Calculated properties

| Crystal | Symmetry | Theory | Result |
|---|---|---|---|
| PtSn4 | Ccce | revPBE | density of states within about 0.2 eV of the Fermi level 0.314 states/eV per atom |
| As4 Ba1 Fe4 K1 | C2/m, monoclinic | RPBE | density of states within about 0.2 eV of the Fermi level 0.724 states/eV per atom; spin polarisation near the Fermi level -20.19 %; largest spin moment on one atom 1.402 μB |